Computed values

formula  space group  system  functional  E_f [eV/atom]
Y₂CrFeIn  Pmmm  superlattice with 1/1 periodicity  DFT (r2SCAN)  0.1
TaMoCu₃Ni₃  P3m1  superlattice with 2/2 periodicity  MACE-MPA-0 (machine-learned potential)  0.0